Calculated properties

## Ge dangling bond backed by Si_2Ge, with added Cl, in the interface region of SiO2 on a strain-relaxed Si0.25Ge0.75(001) substrate, 1.4 Å into the Si0.25Ge0.75 from interface 1
HISS results
remark: one site in one model; shallow levels aren't counted; a lower structure may be missing
charge state stable throughout the band gap of Si0.25Ge0.75: 0.00 e